Calculated properties

Within DFT (r2SCAN), BP3O6N2(010) in P1 (remark: may be polar) is found to have a surface energy per unit area of 1.17 J/m2.
The (100) surface of Be18Si5C14 in P-4m2 was studied in DFT (r2SCAN) (remark: may be polar), where its surface energy per unit area equals 2.67 J/m2.